Computed values

Formula	System	Functional	Remark	Total reaction energy per atom removed [eV]
clean (0001) facet of α-Al₂O₃	reaction Al* + 3 HCl(g) + CH3CN(g) → Al vacancy holding 3 H + AlCl3(CH3CN)(g) at a top Al atom (originally bonded to 3 O), 1.37 nm^2 surface supercell	HSE06-D3(BJ)//r²SCAN+rVV10	not checked against measurements	-2.50
SrF2(111)	reaction Sr* + 2 F* + 2 PEt3(g) → Sr vacancy + SrF2(PEt3)2(g) at a top Sr atom (originally bonded to 7 F), 1.29 nm² cell	ωB97M-V//r²SCAN+rVV10	not checked against measurements	5.31